First-principles data

- decomposition of adsorbed CHCO to adsorbed CH and adsorbed CO on the Ru(10-15) surface: rev-vdW-DF2 (remark: this method missed its lab check) activation barrier relative to the adsorbed reactant 0.59 eV